ScTaO4 (scandium orthotantalate) (space group No. 15) was studied in SevenNet-0 (machine-learned potential), where its volume equals 11 Å³/atom.
Within r2SCAN, HfSiC2 (space group No. 156) (remark: doubtful: it includes the strain energy of another functional's geometry) is found to have an E_form of -0.2 eV atom⁻¹.